r²SCAN gives La2Ru3Ge in R-3m a permittivity at 633 nm (ε1) of -4.6 and a permittivity at 633 nm (ε2) of 22.